First-principles data

Calculations on atomic chlorine adsorbed as a layer on Cu(111) (0.9 nm² surface supercell) with rev-vdW-DF2 (remark: at best metastable in rev-vdW-DF2; lies above a mixture of thinner and denser layers in rev-vdW-DF2) yield a work function of the adsorbate-covered surface at 11.1 per nm² of 6.61 eV and a Bader net charge per adsorbed species (mean) at 11.1/nm² of -0.40 e.